## LiNaMoS4 (I-4)
GGA-PBEsol results
hole effective mass m_h* harmonically averaged over directions: 1.932 m_0